First-principles data

Compound & Method & Remark & Ti–N distance in the transition state, breaking bond [Å] & Modulus of the imaginary harmonic frequency of the transition structure on a rigid slab [cm^-1] & net charge on the adsorbate at the saddle point (Bader partitioning) [e] & ZPE correction to E_a,fwd [eV] \\
\hline
reaction Ti(CH3NCH2)(N(CH3)2)* → Ti(N(CH3)2)* + CH3NCH2* on Si/Ti-terminated Ti5Si3(0001) & rev-vdW-DF2 & the program warned about an electronic state & 4.00 & 106 & -0.50 & -0.04 \\